Computed values

1. InGaZnO4 in the amorphous state, Zn atom (neighbours O at 1.88, 1.99 and 2.02 Å; nearest metal Ga at 2.84 Å; 1.96 Å from the defect) at an O vacancy (charge +1; the missing O was bonded to 1 Ga and 3 Zn; nearest metals Ga at 1.6 Å, Zn at 2.0 Å, Zn at 2.7 Å, Zn at 2.8 Å and Ga at 3.6 Å): LAK on r2SCAN geometries (remark: a learned potential made the glass; this form is never the stable one in HSE06) local s spin magnetization inside the PAW sphere 0.008 electrons, p component of the local spin magnetization in the PAW sphere 0.027 electrons, net spin of d character in the atom's projector augmented-wave sphere 0.023 electrons